Simulation summary

amorphous Ge9Te84S7
functional: r2SCAN+rVV10
remark: a learned potential made the glass
harmonic heat capacity (500 K): 0.213 J/(g K)
harmonic heat capacity (600 K): 0.213 J/(g K)